[LAK on r2SCAN geometries] In-Ga-Zn oxide (amorphous, 2:1:1 metal atomic ratio), Zn atom (bonded to 4 O at 1.92 to 2.14 Å), defect-free, quenched sample 4 (remark: such values missed their lab check; a learned potential made the glass): quadrupole coupling C_Q of ⁶⁷Zn = 21.6 MHz
[r2SCAN+rVV10] m-HfO₂(001) with 7.6 bridging OH nm⁻², after F substitution of 0.9 OH nm⁻², 1.05 nm² cell: highest occupied level of the slab's upper half (relative to vacuum) = -7.24 eV, lowest unoccupied level of the slab's upper half (relative to vacuum) = -2.42 eV
[rev-vdW-DF2] Rh(acac)(CO) adsorbed on Al/Rh-terminated RhAl(110), acac: acetylacetonate: longest C-O bond length within the adsorbate = 1.28 Å, Rh-C bond length within the adsorbate = 1.98 Å
[ωB97M-V/C-PCM//B3LYP-D4] the aqueous cleavage of the Si-Sn bond of SiF3-SnH3 (a cluster model of SiGeSn) by F⁻, 3 further explicit waters, etchant at 1 mol/L, associative path (remark: this method missed its lab check): Gibbs energy of the first intermediate relative to the separated reactants (adduct, 25 °C) = -29.6 kJ/mol, Gibbs energy of the second transition state relative to the separated reactants (Si-O forms, 25 °C) = -20.8 kJ/mol, Gibbs energy of the second intermediate relative to the separated reactants (adduct, 25 °C) = -31.1 kJ/mol, Gibbs energy of the third transition state relative to the separated reactants (Si-Sn breaks, 25 °C) = -19.6 kJ/mol, Gibbs energy of the third intermediate relative to the separated reactants (with the bond broken and a new group on the center, 25 °C) = -37.1 kJ/mol, Gibbs energy of the fourth transition state relative to the separated reactants (2 H transfers, 25 °C) = -29.3 kJ/mol